{"compound": "Cd₂In₄Sn₂AsP₇", "space_group": "Cm, monoclinic", "method": "r2SCAN+rVV10", "density [g cm⁻³]": 4.91, "energy relative to the most stable decomposition products [meV/atom]": 16, "energy of cohesion [eV atom⁻¹]": 3.25}